Ta<sub>4</sub>WRu<sub>3</sub> [I4/mmm] / SCAN+rVV10 / electronic density of states near the Fermi level (within about 0.4 eV) 0.803 states/eV per atom
SrRuNiSi<sub>2</sub> [I-4m2], (1 0 0) slab, 8.0 Å thin film / HSE06 (remark: doubtful: it includes the strain energy of another functional's geometry) / surface energy 1.42 J/m2
Pd<sub>3</sub>In [Pm-3m], substitutional Cd on the Pd site, site fraction 1/24 / PBEsol / electronic density of states near the Fermi level (within about 0.4 eV) 0.654 states/eV per atom
Pd7InSb2 [I4/mmm], neutral Sb vacancy, 30-atom cell / r²SCAN+SOC / electronic density of states near the Fermi level (within about 0.4 eV) 0.389 states/eV per atom
TiPd<sub>2</sub> [I4/mmm], (0 0 1) slab, 4.3 Å thin film / r²SCAN / average nearest-neighbor distance ⟨d<sub>NN</sub>⟩ 2.716 Å / vertical distance between the film's topmost and bottommost nuclei 2.913 Å / shortest interatomic distance d<sub>min</sub> 2.716 Å
InSn<sub>2</sub>Se<sub>4</sub> [I-42d], neutral antisite Sn on the In sublattice, 28 atoms per supercell / PBEsol / average outward displacement of the defect's nearest neighbors 0.078 Å / largest host-atom relaxation distance 0.561 Å
RhNi<sub>3</sub>Se<sub>8</sub> [P-3m1], neutral Ni self-interstitial, 36-atom supercell, elemental reference states / rVV10 / formation energy E<sub>f</sub> 0.04 eV
ScAlN<sub>2</sub> [C2/m], substitutional C on the N site (site 1 of 4), site fraction 1/16 / MS-PBEl / ΔE<sub>sub</sub> 3.89 eV
kotulskite (PdTe) [P63/mmc], (10-10) surface, 14.4 Å film / r²SCAN / work function φ 4.93 eV
Nb<sub>2</sub>MoCo [Fm-3m], (1 1 0) slab, 4.4 Å thin film / HISS / net magnetization 0.44 μB per atom
YFe<sub>4</sub>Ge<sub>2</sub>, (100)-cut slab, ≈7-Å-thick layer / HSE06 / net magnetization 1.58 μB per atom
Nb2Pt9Au [P4/mmm] / PBEsol / electronic density of states near the Fermi level (within about 0.4 eV) 0.504 states/eV per atom
fluorite-type AuGa<sub>2</sub>, (1 1 1) slab, 14.0 Å thin film / PBEsol / electronic density of states near the Fermi level (within about 0.2 eV) 0.380 states/eV per atom
ZnSe [Pmmn], (0 0 1) slab, 8.0 Å thin film / r²SCAN / calculated electronic band gap 0.00 eV [experiment: bulk ZnSe (F-43m): band gap = 2.71 eV (direct)]
Ni<sub>4</sub>Au<sub>2</sub>Sn<sub>7</sub> [C2/m], (1 0 0) slab, 13.2 Å thin film / WC / work function φ 4.39 eV
TaWSe<sub>3</sub>Te [P-6m2], neutral Ta vacancy defect, 36 atoms per supercell / HSE06 / electronic density of states near the Fermi level (within about 0.4 eV) 0.237 states/eV per atom
CoPt<sub>8</sub> [I4/mmm], (1 0 0) slab, 16.5 Å thin film / EAM (force field) / surface energy 2.54 J/m2
LuScMn<sub>3</sub>FeC<sub>4</sub> [C2] / SOGGA11 / volume 11.2 Å³/atom
HfZr4Se7Te3 [P3m1], Br substituting for Se (site 7 of 7), 1 in 21 / HSE12s / electronic density of states near the Fermi level (within about 0.4 eV) 0.217 states/eV per atom
delafossite YCuO<sub>2</sub> [R-3m], substitutional Cd on the Cu site, site fraction 1/7 / HSE06 (remark: doubtful: it includes the strain energy of another functional's geometry) / ΔE<sub>sub</sub> 1.61 eV
SnGe<sub>4</sub>Se<sub>4</sub>Te [R3m] / PET-MAD-S 1.6 (machine-learned potential) / lowest optical phonon frequency at Γ (imaginary shown as negative) 34.75 1/cm
InGa2AlSb4 [P-4m2], neutral Ga vacancy, 32-atom cell / r²SCAN50 / calculated maximum bandgap in the neighbourhood of the Fermi energy 1.025 eV / calculated highest occupied to lowest unoccupied eigenvalue gap 0.000 eV
YScPt<sub>2</sub> [P2<sub>1</sub>/m], substitutional Co on the Pt site (10-fold site), site fraction 1/16 / r²SCAN / ΔE<sub>sub</sub> 2.76 eV
Au5Ag [Amm2], neutral B interstitial, 36-atom cell / r²SCAN / largest host-atom relaxation distance 0.140 Å